At the DD-r²SCAN level, Zn on Al's site next to interstitial H in alpha-Al2O3 (R-3c) (in its lowest form at each charge) (remark: not checked against measurements) shows a (1+/0) thermodynamic transition level above the valence band edge of 1.53 eV, a pressure coefficient of the (+1/0) transition level relative to the valence band maximum of -10 meV/GPa and a pressure coefficient of EC − ε(+1/0) of 60 meV/GPa.
At the DD-RSH-CAM level, an Er dopant on a Zr site (Er_Zr) in ordered Hf₀.₅Zr₀.₅O₂ (P2₁, no. 4) (ordered alloy) (remark: this method missed its lab check; 4f levels left out) shows a (1+/1-) thermodynamic transition level above the valence band edge of 1.58 eV and a (1+/1-) thermodynamic transition level below the conduction band edge of 5.14 eV.
According to r²SCAN+rVV10 on r²SCAN geometries, amorphous Al₃O₃N with one added Ni atom (averaged over cells with only the lowest-energy site of each counted) (remark: not checked against measurements; a learned potential made the glass) has a (3+/2+) thermodynamic transition level above the valence band edge of 0.07 eV, a (2+/1+) thermodynamic transition level above the valence band edge of 1.41 eV, a (1+/0) thermodynamic transition level above the valence band edge of 2.14 eV and a (0/1-) thermodynamic transition level above the valence band edge of 3.59 eV.
At the HSE level, a K dopant on a Si site (K_Si) in HfSiO₄ (I4₁/amd, no. 141) (remark: the host's gap may be too narrow) shows a (3+/2+) thermodynamic transition level above the valence band edge of 0.89 eV, a (3+/2+) thermodynamic transition level below the conduction band edge of 6.36 eV, a (2+/1+) thermodynamic transition level above the valence band edge of 1.35 eV, a (2+/1+) thermodynamic transition level below the conduction band edge of 5.90 eV, a (1-/3-) thermodynamic transition level above the valence band edge of 3.28 eV and a (1-/3-) thermodynamic transition level below the conduction band edge of 3.97 eV.
According to HSE, a H dopant on a P site (H_P) in ordered In₀.₅Al₀.₅P (P-4m2, no. 115) has a (2+/0) thermodynamic transition level above the valence band edge of 0.77 eV, a (2+/0) thermodynamic transition level below the conduction band edge of 1.49 eV, a (0/1-) thermodynamic transition level above the valence band edge of 1.72 eV and a (0/1-) thermodynamic transition level below the conduction band edge of 0.54 eV.
According to HSE, the Sn-vacancy pair (Sn_Ga–V_Ga) in ZB GaAs (N↑ − N↓ equivalent to 1 μB at q = -1 and 0 μB at q = -2) has a (1-/2-) thermodynamic transition level above the valence band edge of 0.50 eV and a (1-/2-) thermodynamic transition level below the conduction band edge of 0.85 eV.
According to r²SCAN, the P-Sc pair (P_Si–Sc_Si) in 4H-SiC (most favourable atomic arrangement for each defect charge) (remark: one charge would lose its carrier to a band; not checked against measurements) has a (1+/0) thermodynamic transition level above the valence band edge of -0.06 eV, a pressure coefficient of the (+1/0) transition level relative to the valence band maximum of 2 meV/GPa and a pressure coefficient of EC − ε(+1/0) of 0 meV/GPa.
At the HSE level, Re on Ca's site in CaF2 (Fm-3m) (remark: spin-orbit coupling matters here, and is left out; less sure for a partly filled d or f shell; the host's gap may be too narrow) shows a (2-/3-) thermodynamic transition level above the valence band edge of 9.04 eV and a (2-/3-) thermodynamic transition level below the conduction band edge of 0.40 eV.
According to r²SCAN+rVV10, Au_Mo defect in a free-standing 2H-MoS₂ monolayer (remark: such values missed their lab check) has a (1+/0) thermodynamic transition level above the valence band edge of 0.40 eV.
According to HSE, the F-Mg pair (F_O–Mg_Si) in alpha-quartz SiO₂ (N↑ − N↓ equivalent to 1 μB at q = 0 and 0 μB at q = -1) has a (0/1-) thermodynamic transition level above the valence band edge of 1.93 eV and a (0/1-) thermodynamic transition level below the conduction band edge of 5.90 eV.
According to HSE06 on r²SCAN geometries, an extra Co atom in silicon-rich hydrogenated amorphous silicon nitride (SiN:H) with 13% H (mean over cells' lowest sites) (remark: not checked against measurements; the glass is a bond-switching model; charge or spin leaves the guest in some cells; this method may prefer other sites; an electronic state is unsure; inside a band) has a (3+/2+) thermodynamic transition level above the valence band edge of -0.29 eV.
According to HISS, a S dopant on an O site (S_O) in beta-Ga₂O₃ (on O bonded to 3 Ga at 1.91 Å on average, magnetization 1 μB per cell at charge +1 and 0 μB per cell at charge 0) (remark: one charge is never the lowest (negative U); this method missed its lab check) has a (1+/0) thermodynamic transition level above the valence band edge of 1.61 eV and a (1+/0) thermodynamic transition level below the conduction band edge of 3.78 eV.
According to DD-RSH-CAM, a Zr dopant on an Al site (Zr_Al) in ordered In₀.₂₅Al₀.₇₅As (P-43m, no. 215) (ordered alloy) (remark: less sure for a partly filled d or f shell; a lower state may be missing; this method missed its lab check) has a (1+/0) thermodynamic transition level above the valence band edge of 1.38 eV and a (1+/0) thermodynamic transition level below the conduction band edge of 0.88 eV.
According to DD-r²SCAN, a Bi dopant on a Sn site (Bi_Sn) in cassiterite (SnO₂) (most favourable atomic arrangement for each defect charge) (remark: not checked against measurements) has a (0/1-) thermodynamic transition level above the valence band edge of 3.28 eV, a pressure coefficient of the (0/-1) transition level relative to the valence band maximum of 39 meV/GPa and a pressure coefficient of EC − ε(0/-1) of 14 meV/GPa.
At the HSE level, a W interstitial defect (Wᵢ) in ζ-Nb₂O₅ (remark: a lower state may be missing; spin-orbit coupling matters here, and is left out; less sure for a partly filled d or f shell; the host's gap is unsure; this method missed its lab check) shows a (2+/0) thermodynamic transition level above the valence band edge of 3.54 eV and a (2+/0) thermodynamic transition level below the conduction band edge of 0.54 eV.
At the HSE level, a Mg dopant on a Sn site (Mg_Sn) in ordered inverse spinel Zn₂SnO₄ (P4₁22, no. 91) (remark: a charge may not be stable; the carriers may be the host's own; the host's gap may be too narrow) shows a (2+/1+) thermodynamic transition level above the valence band edge of 0.14 eV and a (2+/1+) thermodynamic transition level below the conduction band edge of 3.17 eV.